DFT results

| Crystal | Space group | System | expt. | Functional | Remark | Result |
|---|---|---|---|---|---|---|
| delafossite LaCuO2 | R-3m | point defect V(Cu) | - | r2SCAN with HSE06 band edges | further charges may be stable | ZPL (e⁻ capture at q = 0) 3.16 eV; relaxation energy E_rel (electron capture, initial charge 0) 0.55 eV; mean phonon energy Eph for capture of an electron by the 0 charge state 57 meV; Huang–Rhys factor S (lower bound, electron capture, q = 0) 9.6; classical electron capture barrier ΔEb (initial charge 0) 3.09 eV; emission maximum assuming radiative electron capture by a center of charge 0 2.61 eV |
| BaAgSeF | P4/nmm | point defect F(Se) | - | r2SCAN with HSE06 band edges | further charges may be stable | ZPL (e⁻ capture at q = 0) 1.16 eV; relaxation energy E_rel (electron capture, initial charge 0) 0.54 eV; mean phonon energy Eph for capture of an electron by the 0 charge state 17 meV; Huang–Rhys factor S (lower bound, electron capture, q = 0) 32.2; classical electron capture barrier ΔEb (initial charge 0) 0.18 eV; emission maximum assuming radiative electron capture by a center of charge 0 0.62 eV |
| Ba2UO2(PO4)2 | C2/m | (20-1) surface, ending in Ba over O | - | r2SCAN | - | average surface stress (fxx + fyy)/2 (positive in tension) -0.2 N/m |
| β-CuI (10-10) | P-3m1 | top layer CuI, then CuI, from the bulk band edges | CuI (F-43m): electron affinity 3 eV | HSE06 | - | electron affinity 3.0 eV |
| Ba2MnV2O8(OH) | P2_1/m | (001) face, top layer 2 O, then Ba, from the bulk band edges | - | r2SCAN+U | - | electron affinity 4.3 eV |
| cubic BaSnO3 | Pm-3m | F on O's site | - | r2SCAN with HSE06 band edges | further charges may be stable | ε(+/0) − Ev 2.50 eV; Ec − ε(+/0) 0.01 eV |
| AuAlTe2 (gold aluminum telluride) | Ibam | point defect Mg(Al) | - | r2SCAN+rVV10 with HSE06 band edges | - | ε(0/-) − Ev 0.05 eV; Ec − ε(0/-) 1.35 eV |
| Sr2YAlTe5 (strontium yttrium aluminum telluride) | Cmc2_1 | point defect V(Al) | - | r2SCAN+rVV10 with HSE06 band edges | - | unpaired-electron count n_unp at a net charge of +2 1; unpaired-electron count n_unp at a net charge of +1 0.00; unpaired-electron count n_unp at a net charge of -1 0.00; unpaired-electron count n_unp at a net charge of -2 1; unpaired-electron count n_unp at a net charge of -3 0.00 |